{"formula": "SrRuSn4", "sg": "I4/mcm", "xc": "r²SCAN", "volume-specific absorption cross-section σ_abs/V of a small sphere in H₂O (400–700 nm) [μm²/μm³]": 10, "volume-specific absorption cross-section σ_abs/V of a small sphere in H₂O (700–1350 nm) [μm²/μm³]": 6.7}
{"formula": "ScPtAl5", "sg": "P4/mmm", "xc": "r²SCAN", "volume-specific absorption cross-section σ_abs/V of a small sphere in H₂O (400–700 nm) [μm²/μm³]": 14, "volume-specific absorption cross-section σ_abs/V of a small sphere in H₂O (700–1350 nm) [μm²/μm³]": 5.6}
{"formula": "YCo2Zn5", "sg": "Immm", "xc": "r²SCAN", "volume-specific absorption cross-section σ_abs/V of a small sphere in H₂O (400–700 nm) [μm²/μm³]": 17, "volume-specific absorption cross-section σ_abs/V of a small sphere in H₂O (700–1350 nm) [μm²/μm³]": 3.3}
{"formula": "La8CSe4S3", "sg": "R-3m", "xc": "r2SCAN+rVV10", "volume-specific absorption cross-section σ_abs/V of a small sphere in H₂O (400–700 nm) [μm²/μm³]": 20, "volume-specific absorption cross-section σ_abs/V of a small sphere in H₂O (700–1350 nm) [μm²/μm³]": 22}
{"formula": "Y2IrTe", "sg": "R3m", "xc": "r2SCAN+rVV10", "volume-specific absorption cross-section σ_abs/V of a small sphere in H₂O (400–700 nm) [μm²/μm³]": 11, "volume-specific absorption cross-section σ_abs/V of a small sphere in H₂O (700–1350 nm) [μm²/μm³]": 5.1}
{"formula": "Y3Mg2Ir3Zn", "sg": "Amm2", "xc": "r²SCAN", "volume-specific absorption cross-section σ_abs/V of a small sphere in H₂O (400–700 nm) [μm²/μm³]": 14, "volume-specific absorption cross-section σ_abs/V of a small sphere in H₂O (700–1350 nm) [μm²/μm³]": 4.1}
{"formula": "CrMnFe2N", "sg": "P4/mmm", "xc": "r²SCAN", "volume-specific absorption cross-section σ_abs/V of a small sphere in H₂O (400–700 nm) [μm²/μm³]": 14, "volume-specific absorption cross-section σ_abs/V of a small sphere in H₂O (700–1350 nm) [μm²/μm³]": 5.8}
{"formula": "Nb2PtSe2S4", "sg": "C2/m", "xc": "r2SCAN+rVV10", "volume-specific absorption cross-section σ_abs/V of a small sphere in H₂O (400–700 nm) [μm²/μm³]": 7.2, "volume-specific absorption cross-section σ_abs/V of a small sphere in H₂O (700–1350 nm) [μm²/μm³]": 5.0}
{"formula": "TiRhPtSn", "sg": "I-4m2", "xc": "r²SCAN", "volume-specific absorption cross-section σ_abs/V of a small sphere in H₂O (400–700 nm) [μm²/μm³]": 9.8, "volume-specific absorption cross-section σ_abs/V of a small sphere in H₂O (700–1350 nm) [μm²/μm³]": 4.5}
{"formula": "Mg5RhAg", "sg": "P4/mmm", "xc": "r²SCAN", "volume-specific absorption cross-section σ_abs/V of a small sphere in H₂O (400–700 nm) [μm²/μm³]": 20, "volume-specific absorption cross-section σ_abs/V of a small sphere in H₂O (700–1350 nm) [μm²/μm³]": 3.1}
{"formula": "MgTiAgAu", "sg": "F-43m", "xc": "r²SCAN", "volume-specific absorption cross-section σ_abs/V of a small sphere in H₂O (400–700 nm) [μm²/μm³]": 19, "volume-specific absorption cross-section σ_abs/V of a small sphere in H₂O (700–1350 nm) [μm²/μm³]": 6.7}
{"formula": "La2Pd4Sb3P", "sg": "P-4m2", "xc": "r²SCAN", "volume-specific absorption cross-section σ_abs/V of a small sphere in H₂O (400–700 nm) [μm²/μm³]": 18, "volume-specific absorption cross-section σ_abs/V of a small sphere in H₂O (700–1350 nm) [μm²/μm³]": 8.1}
{"formula": "LaPt2Ga", "sg": "Pnma", "xc": "r²SCAN", "volume-specific absorption cross-section σ_abs/V of a small sphere in H₂O (400–700 nm) [μm²/μm³]": 15, "volume-specific absorption cross-section σ_abs/V of a small sphere in H₂O (700–1350 nm) [μm²/μm³]": 5.3}
{"formula": "Sr2Au4InSn3", "sg": "P-4m2", "xc": "r²SCAN", "volume-specific absorption cross-section σ_abs/V of a small sphere in H₂O (400–700 nm) [μm²/μm³]": 22, "volume-specific absorption cross-section σ_abs/V of a small sphere in H₂O (700–1350 nm) [μm²/μm³]": 6.0}
{"formula": "LaZr2Rh2", "sg": "I4/mmm", "xc": "r²SCAN", "volume-specific absorption cross-section σ_abs/V of a small sphere in H₂O (400–700 nm) [μm²/μm³]": 14, "volume-specific absorption cross-section σ_abs/V of a small sphere in H₂O (700–1350 nm) [μm²/μm³]": 5.7}
{"formula": "FeCo2Ir", "sg": "P4/mmm", "xc": "r²SCAN", "volume-specific absorption cross-section σ_abs/V of a small sphere in H₂O (400–700 nm) [μm²/μm³]": 12, "volume-specific absorption cross-section σ_abs/V of a small sphere in H₂O (700–1350 nm) [μm²/μm³]": 5.0}
{"formula": "Y2RhAl3", "sg": "R-3m", "xc": "r²SCAN", "volume-specific absorption cross-section σ_abs/V of a small sphere in H₂O (400–700 nm) [μm²/μm³]": 20, "volume-specific absorption cross-section σ_abs/V of a small sphere in H₂O (700–1350 nm) [μm²/μm³]": 4.8}
{"formula": "BaPd2GeSb", "sg": "P4/nmm", "xc": "r²SCAN", "volume-specific absorption cross-section σ_abs/V of a small sphere in H₂O (400–700 nm) [μm²/μm³]": 33, "volume-specific absorption cross-section σ_abs/V of a small sphere in H₂O (700–1350 nm) [μm²/μm³]": 6.3}
{"formula": "Ca6CuZn5", "sg": "Cmmm", "xc": "r²SCAN", "volume-specific absorption cross-section σ_abs/V of a small sphere in H₂O (400–700 nm) [μm²/μm³]": 35, "volume-specific absorption cross-section σ_abs/V of a small sphere in H₂O (700–1350 nm) [μm²/μm³]": 4.9}
{"formula": "D024 HfPt3", "sg": "P63/mmc", "xc": "r²SCAN", "volume-specific absorption cross-section σ_abs/V of a small sphere in H₂O (400–700 nm) [μm²/μm³]": 7.4, "volume-specific absorption cross-section σ_abs/V of a small sphere in H₂O (700–1350 nm) [μm²/μm³]": 2.3}
{"formula": "ordered CoSe1.5S0.5", "sg": "C2/m", "xc": "r2SCAN+rVV10", "volume-specific absorption cross-section σ_abs/V of a small sphere in H₂O (400–700 nm) [μm²/μm³]": 17, "volume-specific absorption cross-section σ_abs/V of a small sphere in H₂O (700–1350 nm) [μm²/μm³]": 6.9}
{"formula": "LaSc2Ag2Sn2", "sg": "R-3m", "xc": "r²SCAN", "volume-specific absorption cross-section σ_abs/V of a small sphere in H₂O (400–700 nm) [μm²/μm³]": 13, "volume-specific absorption cross-section σ_abs/V of a small sphere in H₂O (700–1350 nm) [μm²/μm³]": 4.2}
{"formula": "SrMg5Ir2", "sg": "Immm", "xc": "r²SCAN", "volume-specific absorption cross-section σ_abs/V of a small sphere in H₂O (400–700 nm) [μm²/μm³]": 23, "volume-specific absorption cross-section σ_abs/V of a small sphere in H₂O (700–1350 nm) [μm²/μm³]": 5.9}
{"formula": "YNi4Al", "sg": "F-43m", "xc": "r²SCAN", "volume-specific absorption cross-section σ_abs/V of a small sphere in H₂O (400–700 nm) [μm²/μm³]": 20, "volume-specific absorption cross-section σ_abs/V of a small sphere in H₂O (700–1350 nm) [μm²/μm³]": 4.0}